Crystal & System & Functional & Remark & Result \\
\hline
H2O2 adsorbed on GaN(0001), with OH on three in four of the top Ga atoms and H2O on the rest & coverage 0.95 per nm², intact & HSE06-D3//r2SCAN+rVV10 & not checked against measurements; the slab has an unscreened polarization field; the surface is metastable, as it has a lower form; at best metastable, as a reacted form is lower in r2SCAN+rVV10 & E$_{ad}$ (negative values indicate attraction to the surface) -0.81 eV \\
AlCl₃* on Al/Rh-terminated RhAl(110) precovered with 15.8 Al*/nm² & 1.01 nm² cell & optB88-vdW//rev-vdW-DF2 & the same calculation in rev-vdW-DF2 missed its lab check on clean surfaces; the surface itself rearranges & adsorption energy, with more negative values meaning stronger binding -2.11 eV \\
SiMe3(NHSiMe3) adsorbed on a free monolayer of WSe2 & molecular adsorption, coverage 0.66 nm⁻² & rev-vdW-DF2//r2SCAN+rVV10 & not checked against measurements & E$_{ad}$ (negative values indicate attraction to the surface) -0.51 eV \\
HCOOH adsorbed on Mo(110) precovered with 1.1 PhMe per nm² & 1.75 nm² cell & optB88-vdW//rev-vdW-DF2 & the same calculation in rev-vdW-DF2 missed its lab check on clean surfaces & adsorption energy, with more negative values meaning stronger binding -1.72 eV \\
SiH2Cl2 adsorbed on Si-terminated Mo3Si(110) precovered with 5.9 I per nm² & 1.35 nm² cell & rev-vdW-DF2 & this method missed its lab check on clean surfaces; an adsorbed state may be short-lived & adsorption energy, with more negative values meaning stronger binding -0.26 eV \\
HfCpCl3 adsorbed on Hf/N-terminated HfN(100) & - & optB88-vdW//rev-vdW-DF2 & the same calculation in rev-vdW-DF2 missed its lab check & adsorption energy, with more negative values meaning stronger binding -3.67 eV; reaction energy to form it from solid hafnium and gaseous CH$_4$, HCl and H$_2$ -3.50 eV \\
Zr(NMe2)4 adsorbed on bare bixbyite In2O3(111) & molecular adsorption, coverage 0.56 nm⁻² & rev-vdW-DF2//r2SCAN+rVV10 & not checked against measurements & E$_{ad}$ (negative values indicate attraction to the surface) -2.75 eV \\
Mo(CO)₆ adsorbate on tetragonal MoSi₂(112) (Si termination) precovered with CH₃ at 4.8 nm⁻² & 1.65 nm² cell & r2SCAN+rVV10//rev-vdW-DF2 & the same calculation in rev-vdW-DF2 missed its lab check on clean surfaces & adsorption energy, with more negative values meaning stronger binding -0.39 eV \\
GaEt3 adsorbed on θ-TaN(0001), with a full layer of NH in the places of the next N & molecular adsorption, coverage 1.12 nm⁻² & vdW-DF2 & not checked against measurements; an idealized termination & E$_{ad}$ (negative values indicate attraction to the surface) -0.76 eV \\
Al(C$_2$H$_5$)Cl$_2$ adsorbed on Al-terminated D023-ZrAl$_3$(110) & - & rev-vdW-DF2 & this method missed its lab check & adsorption energy, with more negative values meaning stronger binding -2.01 eV; reaction energy to form it from solid aluminum and gaseous CH$_4$, HCl and H$_2$ -2.76 eV \\
CH$_3$CH$_2$CH$_3$ adsorbed on the Si/Ti-terminated Ti$_5$Si$_3$(0001) surface & - & optB88-vdW//rev-vdW-DF2 & the same calculation in rev-vdW-DF2 missed its lab check; the program warned about an electronic state & adsorption energy, with more negative values meaning stronger binding -0.51 eV; energy of formation from CH$_4$(g) and H$_2$(g) 0.83 eV \\
acetic acid adsorbed on bare amorphous HfO2 & coverage 0.84 per nm², intact & RPBE-D3//r2SCAN+rVV10 & not checked against measurements; one small patch, and a learned potential made the glass; at best metastable, as a reacted form is lower in r2SCAN+rVV10 & E$_{ad}$ (negative values indicate attraction to the surface) -1.46 eV \\
O$_3$ on the Rh(211) surface at a hexafluoroacetylacetonate precoverage of 1.7 nm⁻² & 1.78 nm² cell, hfac: hexafluoroacetylacetonate & optB88-vdW//rev-vdW-DF2 & the same calculation in rev-vdW-DF2 missed its lab check on clean surfaces; it may split as it lands; the layer has a lower arrangement that the search missed; the search may have missed a lower arrangement of the layer & adsorption energy, with more negative values meaning stronger binding -3.11 eV \\
NH3 adsorbed on Ru(10-15) precovered with 2.4 Me-amd per nm² & 1.69 nm² cell, Me-amd: N,N'-dimethylacetamidinate & rev-vdW-DF2 & this method missed its lab check on clean surfaces & adsorption energy, with more negative values meaning stronger binding -0.93 eV \\
MeSH adsorbed on bare monoclinic ZrO2(-111) & molecular adsorption, coverage 0.75 nm⁻² & RPBE-D3//r2SCAN+rVV10 & not checked against measurements; at best metastable, as a reacted form is lower in r2SCAN+rVV10 & E$_{ad}$ (negative values indicate attraction to the surface) -0.89 eV \\
AlCl₃/RuAl(100) (Al-terminated, Al precoverage 14.9 nm⁻²) & 1.07 nm² cell & rev-vdW-DF2 & this method missed its lab check on clean surfaces; the layer is metastable & adsorption energy, with more negative values meaning stronger binding -1.53 eV; change in adsorbate binding energy from the clean surface (positive = weakened, negative = strengthened) 1.01 eV \\
adsorbed atomic I on Si-terminated, (112)-oriented tetragonal WSi$_2$ predosed with O to a coverage of 12.9 × 10¹⁴ atoms/cm² & A = 1.24 nm² & r2SCAN+rVV10//rev-vdW-DF2 & the same calculation in rev-vdW-DF2 missed its lab check on clean surfaces; the surface itself rearranges; may include a further rebuilding of the surface & adsorption energy, with more negative values meaning stronger binding -2.19 eV; change in adsorbate binding energy from the clean surface (positive = weakened, negative = strengthened) 0.65 eV \\
atomic iodine on the Si-terminated (011) surface of IrSi (lattice axes b < a < c), precovered with 8.9 I atoms per nm² & A = 1.57 nm² & RPBE//rev-vdW-DF2 & the same calculation in rev-vdW-DF2 missed its lab check on clean surfaces; the layer rearranges into a higher form than its reference, and a lower one may exist & adsorption energy, with more negative values meaning stronger binding -0.05 eV; change in adsorbate binding energy from the clean surface (positive = weakened, negative = strengthened) 2.10 eV \\
Ni(iPr-amd)2 adsorbed on Ni/Si-terminated NiSi(111) precovered with 3.9 CH3 per nm² & 1.54 nm² cell, iPr-amd: N,N'-diisopropylacetamidinate & optB88-vdW//rev-vdW-DF2 & the same calculation in rev-vdW-DF2 missed its lab check on clean surfaces; an adsorbed state may be short-lived & adsorption energy, with more negative values meaning stronger binding -1.52 eV \\
SiH$_3$CH$_3$ on Si-terminated C54 TiSi$_2$(111) with 8.8 preadsorbed Si atoms per nm² & A = 1.36 nm² & r2SCAN+rVV10//rev-vdW-DF2 & the same calculation in rev-vdW-DF2 missed its lab check on clean surfaces & adsorption energy, with more negative values meaning stronger binding -0.29 eV \\
adsorbed AlCl₂F on IrAl(110) (mixed Al/Ir termination, F precoverage 11.7 nm⁻²) & 1.02 nm² cell & optB88-vdW//rev-vdW-DF2 & the same calculation in rev-vdW-DF2 missed its lab check on clean surfaces; the surface itself rearranges; an adsorbed state may be short-lived; the layer has a lower arrangement that the search missed; may include a further rebuilding of the surface & adsorption energy, with more negative values meaning stronger binding -1.73 eV \\
atomic N adsorbed on Ge(110), with one H on each top Ge atom & coverage 0.74 per nm² & HSE06-D3//r2SCAN+rVV10 & not checked against measurements; at best metastable, as a reacted form is lower in r2SCAN+rVV10; a bond of the surface opens & E$_{ad}$ (negative values indicate attraction to the surface) -2.83 eV; adsorption energy referenced to half a gas-phase N$_2$ molecule 2.07 eV \\
α-cristobalite SiO$_2$(101) with 4.9 NH$_2$ per nm² and adsorbed CO & molecular adsorption, coverage 0.61 nm⁻² & HSE06-D3//r2SCAN+rVV10 & not checked against measurements; the surface is metastable, as it has a lower form; at best metastable, as a reacted form is lower in r2SCAN+rVV10 & E$_{ad}$ (negative values indicate attraction to the surface) -0.21 eV \\
PH$_3$/a-Al$_2$O$_3$, clean amorphous surface & molecular adsorption, coverage 0.90 nm⁻² & rev-vdW-DF2//r2SCAN+rVV10 & not checked against measurements; one small patch, and a learned potential made the glass & E$_{ad}$ (negative values indicate attraction to the surface) -0.77 eV \\
octafluorocyclobutane adsorbed on fluorinated β-Ga2O3(010), with 2.9 terminal F and 8.7 bridging F per nm² & coverage 0.73 per nm², intact & rev-vdW-DF2//r2SCAN+rVV10 & not checked against measurements; the surface is metastable, as it has a lower form & E$_{ad}$ (negative values indicate attraction to the surface) -0.44 eV \\
SiH3CH3 adsorbed on Ru/Si-terminated CsCl-type RuSi(110) precovered with 3.1 PF3 per nm² & A = 0.97 nm² & optB88-vdW//rev-vdW-DF2 & the same calculation in rev-vdW-DF2 missed its lab check on clean surfaces; it may split as it lands & adsorption energy, with more negative values meaning stronger binding -1.20 eV; change in adsorbate binding energy from the clean surface (positive = weakened, negative = strengthened) 0.26 eV \\
CH3 adsorbed on Si-terminated MnP-type RhSi(011) (axes b < a < c) precovered with 8.8 Cl per nm² & 1.58 nm² cell & r2SCAN+rVV10//rev-vdW-DF2 & the same calculation in rev-vdW-DF2 missed its lab check on clean surfaces & adsorption energy, with more negative values meaning stronger binding -1.93 eV; change in adsorbate binding energy from the clean surface (positive = weakened, negative = strengthened) 0.66 eV \\
adsorbed AlH(CH$_3$)I on θ-CuAl$_2$(101) with mixed Al/Cu termination & - & RPBE//rev-vdW-DF2 & the same calculation in rev-vdW-DF2 missed its lab check & adsorption energy, with more negative values meaning stronger binding -0.90 eV; reaction energy to form it from solid aluminum and gaseous CH$_4$, HI and H$_2$ -0.80 eV \\
Pt(MeCp)Me3 adsorbed on bare rutile TiO2(110) & molecular adsorption, coverage 0.87 nm⁻² & RPBE-D3//r2SCAN+rVV10 & not checked against measurements; depends on the slab's thickness & E$_{ad}$ (negative values indicate attraction to the surface) -1.18 eV \\
PtF6 adsorbed on Si-terminated PtSi(011) (axes b < a < c) precovered with 3.8 CH3 per nm² & 1.58 nm² cell & r2SCAN+rVV10//rev-vdW-DF2 & the same calculation in rev-vdW-DF2 missed its lab check on clean surfaces; an adsorbed state may be short-lived; it may split as it lands & adsorption energy, with more negative values meaning stronger binding -7.66 eV \\
Ni(EtCp)2 adsorbed on Al-terminated Ni2Al3(10-11) & - & r2SCAN+rVV10//rev-vdW-DF2 & the same calculation in rev-vdW-DF2 missed its lab check & adsorption energy, with more negative values meaning stronger binding -1.79 eV; E$_f$ [reference phases: Ni(s), CH$_4$(g), H$_2$(g)] 14.83 eV \\
SiH(NMe2)3 adsorbed on hydroxylated wurtzite ZnO(0001), with 5.6 bridging OH per nm² & molecular adsorption, coverage 0.92 nm⁻² & HSE06-D3//r2SCAN+rVV10 & not checked against measurements; the slab has an unscreened polarization field; a bond of the surface opens & E$_{ad}$ (negative values indicate attraction to the surface) -1.75 eV \\